First-principles data

compound, space group, method, refractive index n (λ → ∞), high-frequency dielectric constant, index of refraction at 589 nm, Δn (long-wavelength limit), optical anisotropy Δn (589 nm), Abbe no.
RbInThCl6, P-31c, r2SCAN+rVV10 shifted to the HSE06 gap, 1.77, 3.12, 1.81, 0.041, 0.042, 24